First-principles data

According to r2SCAN+U, with independent particles, Nb$_7$V$_2$O$_{10}$ (P4/mmm, tetragonal) has a k$_{film}$(365 nm) of 1.94 and a Re(ñ) of the film at 365 nm of 2.32.
According to r2SCAN with the gap of HSE06, with independent particles, Mg$_5$Ag$_2$Sb$_4$ (P-42m, tetragonal) has a k$_{film}$(365 nm) of 2.65 and a Re(ñ) of the film at 365 nm of 4.51.
According to r2SCAN with the gap of HSE06, with independent particles, Zr$_2$CoNiGeSb (R3m, rhombohedral) has a k$_{film}$(365 nm) of 2.78 and a Re(ñ) of the film at 365 nm of 4.39.
According to r2SCAN, with independent particles, Ba$_2$Ti$_2$Fe$_2$As$_4$O (I4/mmm, tetragonal) has a k$_{film}$(365 nm) of 1.81 and a Re(ñ) of the film at 365 nm of 2.60.
According to r2SCAN with the gap of HSE06, with independent particles, MgTaVRhIr2Sb3 (Cm) has a k$_{film}$(365 nm) of 2.59 and a Re(ñ) of the film at 365 nm of 3.93.
At the r2SCAN, with independent particles level, Sc$_2$GeSe (R-3m, rhombohedral) shows a k$_{film}$(365 nm) of 1.91 and a Re(ñ) of the film at 365 nm of 2.54.
According to r2SCAN, with independent particles, sodium lanthanum aluminum silicide (NaLaAl4Si4) (C2/m) has a k$_{film}$(365 nm) of 2.89 and a Re(ñ) of the film at 365 nm of 3.26.
According to r2SCAN, with independent particles, In$_4$AsSe$_3$ (Pm-3m, cubic) has a k$_{film}$(365 nm) of 3.04 and a Re(ñ) of the film at 365 nm of 2.84.